| compound | symmetry | method | remark | single-crystal elastic constant C11 [GPa] | single-crystal elastic constant C12 [GPa] | single-crystal elastic constant C13 [GPa] | single-crystal elastic constant C33 [GPa] | single-crystal elastic constant C44 [GPa] | single-crystal elastic constant C66 [GPa] |
|---|---|---|---|---|---|---|---|---|---|
| DyPt₂Si₂ | I4/mmm | r2SCAN | elastically unstable | 224 | 77.1 | 151 | 269 | 73.4 | -14.3 |